Simulation summary

the Mn₃Pd₇(100) surface (space group #12) (thickness t = 6.8 Å) was studied in DFT-PBEsol (remark: not the ground state), where its net magnetic moment equals 1.42 μB/atom. FeCoPt6 (space group Fm-3m) was studied in r2SCAN+rVV10, where its net magnetic moment equals 0.93 μB/atom. the NaNpCO₅(100) surface (space group #31) (thickness t = 9.7 Å) was studied in DFT-PBEsol, where its net magnetic moment equals 0.25 μB/atom. Within r2SCAN+rVV10, Mn₃Rh₂Se₈ (space group #12) (remark: not the ground state) is found to have a net magnetic moment of 0.85 μB/atom. MnFePdNi (space group #156) was studied in DFT-r2SCAN, where its net magnetic moment equals 1.90 μB/atom. Within DFT-r2SCAN, the (100) surface of Fe2NiAs (space group I4/mmm) (3.5 Å film) is found to have a net magnetic moment of 1.68 μB/atom. Within DFT-r2SCAN, a film with its surfaces parallel to the (001) planes of Fe₂Ir₅Ni₂ (roughly 11 angstroms thick, using the ordered phase's crystallographic axes, outermost iron atoms replaced by ruthenium) is found to have a net magnetic moment of 0.52 μB/atom. Within rVV10, a two-dimensional structure of CoC₄N₂H₄Cl₂ (space group #65) (3-layer stack) is found to have a net magnetic moment of 0.08 μB/atom. Within DFT-r2SCAN, Ta₃VPt₈Ni₄ (space group #23) is found to have a net magnetic moment of 0.07 μB/atom. the Pt₅Ni₇(001) surface (space group #12) (thickness t = 11.0 Å) was studied in HISS (remark: doubtful: the cells may be in different spin or electronic states, so their differences needn't come from the stated change), where its net magnetic moment equals 0.75 μB/atom. Within DFT-PBEsol, the TiIr₂RhAl₄(112̄0) surface (space group #166) (thickness t = 8.5 Å) (remark: not the ground state) is found to have a net magnetic moment of 0.00 μB/atom. the MgSc₂Mn(110) surface (space group #123) (thickness t = 8.9 Å) was studied in DFT (LDA), where its net magnetic moment equals 0.47 μB/atom.